According to r2SCAN meta-GGA, an orthorhombic ordered Sc0.5Al0.5N(0 1 0) slab (Pna2_1, #33) has an E_surf of 1.90 J/m^2. According to r2SCAN+rVV10, Li2Ac2Sn3 (Cmcm) has an elongation of the equilibrium morphology of 1.01, a Wulff shape flatness of 1.126, a surface area fraction of the dominant form on the equilibrium crystal shape of 30 %, a weighted surface energy γ̄ (Wulff shape) of 0.94 J/m^2, a formation energy of a 5-nanometer particle of -0.569 eV atom⁻¹ and a sphericity Ψ of the equilibrium particle shape of 0.96. According to r2SCAN meta-GGA, an orthorhombic Ho-Ir-Zn compound Ho2Ir2Zn(1 0 1) slab (Immm, #71) has an E_surf of 1.53 J/m^2. At the r2SCAN+rVV10 level, a monoclinic cesium carbonate(0 1 0) slab (P2_1/c, #14) shows an E_surf of 0.33 J/m^2. According to r2SCAN meta-GGA, orthorhombic Ti3CSe (Cmcm, #63) has a weighted surface energy γ̄ (Wulff shape) of 1.51 J/m^2, a surface area fraction of the dominant form on the equilibrium crystal shape of 38 %, a Wulff shape flatness of 1.448, an elongation of the equilibrium morphology of 1.27, a sphericity Ψ of the equilibrium particle shape of 0.88 and a formation energy of a 5-nanometer particle of -0.840 eV atom⁻¹. According to r2SCAN (on a learned potential's structures, which DFT didn't relax again where its forces were small, with any size correction from that potential's own relaxations), Ca2SnO4 (Pbam) has an oxygen vacancy migration energy for three-dimensional diffusion of 1.30 eV. According to r2SCAN meta-GGA, monoclinic Nb2V2C3 (niobium vanadium carbide) (C2/m, #12) has a compression modulus of 235 GPa. At the a fit to the RPA's screening (on r2SCAN's bands) level, orthorhombic PtAgAsS2 (Cmc2_1, #36) shows a screening wavenumber of 1.31 Å⁻¹. At the r2SCAN meta-GGA level, an orthorhombic Ta-W compound TaW2(0 1 0) slab (Fmmm, #69) shows an E_surf of 3.21 J/m^2. At the r2SCAN meta-GGA level, Zr4C3N (R-3m) shows an E_form of -1.28 eV atom⁻¹. According to r2SCAN meta-GGA, a tetragonal PbCd7Be8Ge16P32(1 1 0) slab (I-4, #82) has an E_surf of 0.73 J/m^2. At the r2SCAN meta-GGA level, a tetragonal Fe-Ni-Pt compound FeNi4Pt4(1 1 0) slab (I4/mmm, #139) shows an E_surf of 2.04 J/m^2.